{"formula": "Sn2InBr5", "sg": "No. 14", "xc": "r²SCAN+rVV10", "mean atomic volume [Å3/atom]": 31.1}
{"formula": "BaRbP", "sg": "No. 62", "case": "temperature: 300", "xc": "Boltzmann equation in PET-MAD, on a structure that the potential relaxed and DFT didn't", "relative coherence contribution to the lattice thermal conductivity at room temperature (BTE, machine-learned potential) [%]": 12, "4ph share of the total scattering rate of heat-carrying phonons at room temperature (phonon BTE with an ML potential) [%]": 16, "phonon mean free path at which the normalized cumulative κL reaches 0.5 (BTE with an MLFF, T = 300 K) [nm]": 9.3}
{"formula": "Ru2SrP2", "sg": "No. 139", "xc": "phonons alone in PBEsol, at 300 K", "electron MFP at room temperature [nm]": 8.6}
{"formula": "ThSiS", "sg": "No. 139", "xc": "r2SCAN", "energy width of the hyperbolic regime [eV]": 0.81, "CIELAB chroma C*ab": 0.00, "lightness index L*": 68, "a* (redness/greenness)": 0.00, "yellowness (b*)": 0.00, "minimum principal-axis plasma energy ħω_p,min [eV]": 1.01}